{"formula": "cubic LiGaO2", "sg": "Fd-3m, no. 227", "xc": "r2SCAN", "density [g cm⁻³]": 5.16, "E_compound − E_competing phases [meV/atom]": 40, "atomisation energy per atom [eV per atom]": 4.70, "experimental value": "LiGaO2 (orthorhombic, point group mm2, Pna21): density 4.187 g/cm³ (single crystal)"}
{"formula": "orthorhombic Na3PtH5", "sg": "Imm2, no. 44", "xc": "r2SCAN", "density [g cm⁻³]": 3.54, "E_compound − E_competing phases [meV/atom]": 64, "atomisation energy per atom [eV per atom]": 2.64}
{"formula": "hexagonal MgSnF4", "sg": "P63mc, no. 186", "xc": "PBE", "density [g cm⁻³]": 2.75, "atomisation energy per atom [eV per atom]": 4.38}
{"formula": "K2MnAuBr6", "sg": "P21/c", "xc": "r2SCAN+U", "density [g cm⁻³]": 4.41}
{"formula": "cubic MgNb2N4", "sg": "Fd-3m, no. 227", "xc": "r2SCAN", "density [g cm⁻³]": 5.19, "E_compound − E_competing phases [meV/atom]": 42, "atomisation energy per atom [eV per atom]": 5.92}
{"formula": "KMn2O3", "sg": "Cmc21", "xc": "r2SCAN+U", "density [g cm⁻³]": 3.60, "Fermi-level density of states [per eV per atom]": 0.24}
{"formula": "tetragonal ZrWSi", "sg": "P4/nmm, no. 129", "xc": "PBE", "density [g cm⁻³]": 9.68, "E_compound − E_competing phases [meV/atom]": 91, "atomisation energy per atom [eV per atom]": 6.94, "Fermi-level density of states [per eV per atom]": 0.64}
{"formula": "orthorhombic RbAgH2", "sg": "Immm, no. 71", "xc": "r2SCAN", "density [g cm⁻³]": 3.96, "E_compound − E_competing phases [meV/atom]": 29, "atomisation energy per atom [eV per atom]": 2.17}
{"formula": "rhombohedral CsTlCl3", "sg": "R-3, no. 148", "xc": "r2SCAN+rVV10", "density [g cm⁻³]": 4.40, "atomisation energy per atom [eV per atom]": 3.03}
{"formula": "tetragonal UIr2BeSi", "sg": "P4/nmm, no. 129", "xc": "r2SCAN", "density [g cm⁻³]": 13.85, "E_compound − E_competing phases [meV/atom]": 48, "atomisation energy per atom [eV per atom]": 6.41, "Fermi-level density of states [per eV per atom]": 0.89}
{"formula": "orthorhombic CsFe2F6", "sg": "Imma, no. 74", "xc": "r2SCAN+U", "density [g cm⁻³]": 4.11, "E_compound − E_competing phases [meV/atom]": -18}
{"formula": "monoclinic AgF2", "sg": "C2/m, no. 12", "xc": "r2SCAN+rVV10", "density [g cm⁻³]": 6.14, "E_compound − E_competing phases [meV/atom]": 83, "atomisation energy per atom [eV per atom]": 2.91, "experimental value": "AgF2 (orthorhombic, Pbca): density 5.942 g/cm³"}